{"compound": "rock-salt BaS", "system": "barium vacancy, under the most favorable growth conditions for the defect", "method": "r²SCAN+rVV10 with HSE06 band edges", "remark": "further charges may be stable", "formation energy in the +4 charge state with the Fermi level at the valence band maximum [eV]": 1.15, "formation energy in the +3 charge state with the Fermi level at the valence band maximum [eV]": 1.38, "formation energy in the +2 charge state with the Fermi level at the valence band maximum [eV]": 1.45, "formation energy in the +1 charge state with the Fermi level at the valence band maximum [eV]": 2.51, "formation energy in the 0 charge state with the Fermi level at the valence band maximum [eV]": 3.38, "formation energy in the -1 charge state with the Fermi level at the valence band maximum [eV]": 3.88}
{"compound": "Al2Ga3P3S3", "space_group": "Pmm2, #25", "system": "oxygen-on-phosphorus substitution, 2g (0, 0.17, 0.24), in the defect's most favourable growth limit", "method": "r²SCAN with HSE06 band edges", "remark": "further charges may be stable", "formation energy in the +1 charge state with the Fermi level at the valence band maximum [eV]": 1.61, "formation energy in the 0 charge state with the Fermi level at the valence band maximum [eV]": 3.07, "formation energy in the -1 charge state with the Fermi level at the valence band maximum [eV]": 4.48, "formation energy in the -2 charge state with the Fermi level at the valence band maximum [eV]": 7.50, "formation energy in the -3 charge state with the Fermi level at the valence band maximum [eV]": 10.28}